Within r²SCAN, tetragonal Al3PSb2 in #119 ((110) in-plane biaxial strain of -0.5%) is found to have a strain energy per atom of 0.415 meV atom⁻¹ and an average in-plane stress (σ_xx + σ_yy)/2 (tensile > 0) of -0.518 GPa.
D022 vanadium trialuminide in #139 was studied in r²SCAN-L, where its DOS within ~0.2 eV of E_F equals 0.232 states/eV per atom and its average electron speed at the Fermi level equals 1.985 10⁵ m/s.
Within PET-OMAD-S (machine-learned potential), tetragonal B7N4P3 in #119 is found to have an isotropic shear modulus μ (Hill approximation) of 211.1 GPa, an E_Hill of 493.9 GPa, an elastic stiffness constant C11 of 511.3 GPa, an elastic stiffness constant C12 of 71.68 GPa, an elastic stiffness constant C13 of 146.2 GPa and an elastic stiffness constant C33 of 499.2 GPa.
TaNb3Mo4 in Pmmm (+1.6% uniaxial strain along [010], other dimensions held) was studied in r²SCAN+SOC, where its DOS within ~0.2 eV of E_F equals 0.605 states/eV per atom, its strain energy per atom equals 4.236 meV atom⁻¹ and its longitudinal stress in uniaxial tension (+) or compression (−) equals 4.878 GPa.
Within SevenNet-0 (machine-learned potential), cubic CoGeMnZr in #216 (+3% equibiaxial strain in (001), other strain components zero) is found to have a wavenumber of the lowest-lying optical phonon at the Brillouin zone centre (negative if imaginary) of 58.29 cm⁻¹.
CaCu2Sn2 in C2/m (-1.5% uniaxial strain along [001]) was studied in GGA-PBEsol, where its DOS within ~0.2 eV of E_F equals 0.375 states/eV per atom, its strain energy per atom equals 1.484 meV atom⁻¹ and its longitudinal stress in uniaxial tension (+) or compression (−) equals -1.438 GPa.
Within HSE, monoclinic AsGaNa in #12 ([001]–[010] shear strain: +3.38%) is found to have a computed minimum direct energy gap of 0.938 eV, a strain energy per atom of 1.145 meV atom⁻¹ and a σ_shear of 0.461 GPa.
rhombohedral CuLaPdZn in #160 ((11-20) in-plane biaxial strain of -1.2%) was studied in HISS, where its volume equals 20.2 Å3/atom.
trigonal zinc silicate in #164 was studied in rigid-ion Morse (force field), where its isotropic shear modulus μ (Hill approximation) equals 54.53 GPa, its E_Hill equals 142.6 GPa, its elastic stiffness constant C11 equals 160.8 GPa, its elastic stiffness constant C12 equals 94.42 GPa, its elastic stiffness constant C13 equals 71.39 GPa and its elastic stiffness constant C33 equals 358.1 GPa.
orthorhombic Cd2MgSe3 in #36 ((001) in-plane biaxial strain of +1%) was studied in r²SCAN (remark: without LO-TO splitting), where its highest-frequency Γ mode without LO–TO splitting equals 275 cm⁻¹.
W4Ru in I4/mmm was studied in r²SCAN+SOC, where its E_f equals 0.18 eV per atom.
tetragonal KSe8 in #119 was studied in SevenNet-0 (machine-learned potential) (remark: without LO-TO splitting), where its highest-frequency Γ mode without LO–TO splitting equals 236 cm⁻¹.
tetragonal Be2HgS4Zn in #111 ((001) in-plane biaxial strain of +1%) was studied in GGA-PBEsol, where its volume equals 18.0 Å3/atom.
orthorhombic AlGaSnY in #47 was studied in r²SCAN, where its volume equals 21.4 Å3/atom.
Within HSE, rhombohedral Ba2O6SbY in #148 (at the lattice parameters of Ba2BiSbO6) is found to have a computed VBM–CBM gap of 5.15 eV.
CuBSSe in I212121 was studied in PET-OMat-S (machine-learned potential), where its volume equals 15.6 Å3/atom.
tetragonal Mo3Nb2Ta4W3 in #139 was studied in PET-OMat-S (machine-learned potential), where its volume equals 17.0 Å3/atom.
K2Li2SSe in P4mm was studied in r²SCAN, where its electron effective mass m* equals 0.34 m0.
Within PBEsol+DMFT, hexagonal GeMn3 ((0001) in-plane biaxial strain of +1.6%) is found to have a computed VBM–CBM gap of 0.00 eV. When unstrained GeMn3 (phase not stated) is measured, the band gap is 0 eV (a metal, no gap).
cubic MgNi4Sb in #216 was studied in AM05, where its DOS within ~0.2 eV of E_F equals 0.923 states/eV per atom.
Within GGA-PBEsol, Li2TiSe3 in Imm2 (remark: doubtful) is found to have a directional harmonic mean hole mass ⟨1/m_h*⟩⁻¹ of 1.397 m0.
Within HSE, BiMoN3 in Pmc21 is found to have a wavenumber of the lowest-lying optical phonon at the Brillouin zone centre (negative if imaginary) of 41.69 cm⁻¹.
cubic diplatinum silicide in #225 was studied in r²SCAN (remark: without LO-TO splitting), where its highest-frequency Γ mode without LO–TO splitting equals 330 cm⁻¹.
Within GGA-PBEsol, tetragonal Al3NbRh2 in #123 ((001) in-plane biaxial strain of -2%) is found to have a volume of 14.0 Å3/atom.
cubic GaHfRhRu in #216 was studied in GGA-PBEsol, where its E_f equals -0.83 eV per atom.
Within SevenNet-0 (machine-learned potential), monoclinic AuCuI4RbTl in #5 is found to have an E_f of -0.70 eV per atom.
tetragonal AgAuPt2Zr8 in #139 ((100) in-plane biaxial strain of -2.4%) was studied in EAM (force field), where its wavenumber of the lowest-lying optical phonon at the Brillouin zone centre (negative if imaginary) equals 43.74 cm⁻¹.
tetragonal Ag3Au2CdPd6 in #107 was studied in r²SCAN, where its wavenumber of the lowest-lying optical phonon at the Brillouin zone centre (negative if imaginary) equals 61.73 cm⁻¹.
tetragonal CuIn4Ni in #123 (at 3 GPa) was studied in HSE, where its wavenumber of the lowest-lying optical phonon at the Brillouin zone centre (negative if imaginary) equals 77.77 cm⁻¹.
Within LAK, tetragonal C2La2Pb3SiW4 in #107 (remark: doubtful: it includes the strain energy of another functional's geometry) is found to have an E_f of 0.22 eV per atom.
trigonal Pt3SSe4Te in #156 ((0001) in-plane biaxial strain of +2%) was studied in rVV10, where its DOS within ~0.2 eV of E_F equals 0.354 states/eV per atom, its strain energy per atom equals 8.108 meV atom⁻¹ and its average in-plane stress (σ_xx + σ_yy)/2 (tensile > 0) equals 2.874 GPa.
tetragonal BCu2GaSe4 in #82 was studied in r²SCAN, where its volume equals 19.3 Å3/atom.